Simulation summary

reaction 2 AlH3(N(CH3)3)(g) + MoO2F2(g) → Mo(s) + 2 AlF(g) + 4/3 N(CH3)3(g) + 2 CO(g) + 6 H2(g) + 1/3 N2(g) by ωB97M(2) with measured sublimation enthalpies (remark: the same calculation in ωB97M-V missed its lab check) → reaction enthalpy at 298 K 3.04 eV
reaction Ru(CH3)Cp(CO)2(g) + 14 N2O(g) → Ru(s) + 8 CO2(g) + 4 H2(g) + 14 N2(g) by ωB97M-V with measured sublimation enthalpies (remark: this method missed its lab check) → reaction enthalpy at 298 K -43.23 eV
Mo(C₆H₆)₂(g) + 2/3 Si₃H₈(g) → MoSi₂(s) + 2 C₆H₆(g) + 8/3 H₂(g) by ωB97M(2) with measured sublimation enthalpies and rev-vdW-DF2's formation energy of the solid (remark: the same calculation in ωB97M-V missed its lab check) → reaction enthalpy at 298 K -3.30 eV
the reaction Rh(acac)(cod)(g) + 3/2 CH3CH(CH3)OH(g) → Rh(s) + 3/2 CH3C(CH3)O(g) + CH2CO(g) + 5 C2H4(g) + CO(g), acac: acetylacetonate, cod: 1,5-cyclooctadiene by CCSD(T) with measured sublimation enthalpies → reaction enthalpy at 298 K 4.80 eV
reaction IrF₆(gas) + 3/2 SiH₄(gas) ⟶ Ir(solid) + 3/2 SiF₄(gas) + 3 H₂(gas) by ωB97M-V with measured sublimation enthalpies (remark: this method missed its lab check) → reaction enthalpy at 298 K -15.55 eV
reaction Ni(dmap)2(g) + 2 SiH3CH3(g) → NiSi2(s) + 2 CH3CHCHN(CH3)CH3(g) + 2 CO(g) + 7 H2(g), dmap: 1-dimethylamino-2-propoxide by CCSD(T) with measured sublimation enthalpies and rev-vdW-DF2's formation energy of the solid → reaction enthalpy at 298 K 3.04 eV
the reaction Ir(acac)3(g) + 9/2 Al(CH3)2Cl(g) → IrAl3(s) + 3/2 AlCl3(g) + 3 CH2CCHCCH(g) + 6 CO(g) + 27/2 H2(g) + 3 CH3(g), acac: acetylacetonate by ωB97M(2) with measured sublimation enthalpies and rev-vdW-DF2's formation energy of the solid (remark: the same calculation in ωB97M-V missed its lab check) → reaction enthalpy at 298 K 23.83 eV
reaction Co(acac)2(g) + 2 SiH4(g) → CoSi2(s) + CH3CHCHC(CH3)O(g) + CH3CCH(g) + HCHO(g) + CO(g) + 3 H2(g) + H2O(g), acac: acetylacetonate by ωB97M-V with measured sublimation enthalpies and rev-vdW-DF2's formation energy of the solid (remark: this method missed its lab check) → reaction enthalpy at 298 K 1.79 eV